Calculated properties

Calculations on Sr2RuTlO6 (Fm-3m) with DFT (r2SCAN) (remark: not the ground state; without LO-TO splitting) yield an ω_max(Γ) of 803 cm-1.

With PBEsol0, we obtain for GdNaSe2 (R-3m) a volume per atom of 25 Å3/atom.

Calculations on Br2CdCl4RbSb (C2) with DFT (PBEsol) (remark: doubtful) yield an electron band mass of 1.01 m_e.

Calculations on Nb5Se12TaZr2 (P1) with WC yield a calculated Eg of 0.4 eV.